When an O atom (bonded to 4 Zn; 3.78 Å from the defect) at interstitial H (charge -1; as H on metal; nearest metals Zn at 1.7 Å, Zn at 1.7 Å, Zn at 1.8 Å, Zn at 2.8 Å and In at 3.2 Å) in amorphous In-Zn oxide (In:Zn = 1:2) is calculated with HSE06 on r²SCAN geometries (remark: such values missed their lab check; a learned potential made the glass; it may ionize in a larger cell; usually not the lowest form at this charge), the nuclear quadrupole coupling constant C_Q of ¹⁷O is -1.09 MHz. We ran PBE0-D3(BJ)//ωB97X-D3(BJ) on dissociative ionization of gaseous PbS by electron impact to form Pb⁺ + S + 2 e⁻ (remark: not checked against measurements) and found that its thermochemical threshold at 0 K is 10.83 eV. When a Si atom (bonded to 2 N and 2 C) of intact adsorbed SiMe2(NMe2)2 on adsorbate-free (111) surface of CoSi<sub>2</sub> with Si/Co/Si as its top three atomic layers (adsorbate coverage of 0.91 per nm²) is calculated with r²SCAN ΔSCF on r²SCAN+rVV10 geometries (remark: its lab check passed, but had no case like this), the Si 2p3/2 core-level shift excluding final-state screening, relative to the same line of the substrate is 1.62 eV. When C14 Laves phase LuRe<sub>2</sub> (r2SCAN-optimized geometry) is calculated with r²SCAN + SOC, the a-axis ρ₀λ figure of merit in the constant-mean-free-path approximation is 15.3 ×10⁻¹⁶ Ω m², the ρ₀λ product along c (constant mean free path approximation) is 13.5 ×10⁻¹⁶ Ω m² and the resistivity × mean free path (constant MFP, based on direction-averaged conductivity) is 14.6 ×10⁻¹⁶ Ω m².